Within DFT (PBEsol), C incorporated on the O sublattice in alpha-Al$_{2}$O$_{3}$ (q = +4, off-site relaxation to a geometry resembling C_i + neighboring vacancy) is found to have a C self-force constant along the softest principal axis of 10.0 eV/Å², an on-site force constant of C along the intermediate principal axis of 39.5 eV/Å² and an on-site force constant of C along the stiffest direction of 44.4 eV/Å².
Within ωB97M-V/SMD//B3LYP-D4 with 12 explicit outer waters, the aqueous equilibrium [Au(SO3)(H2O)]⁻ + SO3²⁻ ⇌ [Au(SO3)2]³⁻ + H2O (ligand, in any protonation state: sulfite) (remark: this method missed its lab check; the method's mean absolute error on like measurements is 1.8 log units) is found to have a log stability constant (log₁₀ K) at 25 °C of 7.3 and a standard Gibbs free energy of reaction at 25 °C of -41.8 kJ mol⁻¹.